First-principles data

formula	symmetry	theory	net magnetic moment [μB/atom]
Mn2IBr2F	P3m1	r²SCAN+U+rVV10	0.00
MoMn2P12	C2/c	r²SCAN	0.00
La2ZnMoO6	No. 2	r²SCAN+U	0.00
FeSb(PO4)2	No. 11	r²SCAN+U+rVV10	0.00
Nb2CoB2	No. 65	r²SCAN	0.00
CrPt7	No. 225	r²SCAN	0.54
CuIrO4	Cmmm	r²SCAN	0.00
TiCrSb	No. 62	r²SCAN	0.00